Within vdW-DF2, TiSnPtSe6 (space group P312) is found to have a lowest optical phonon at the zone centre (negative if imaginary) of -76.06 cm⁻¹.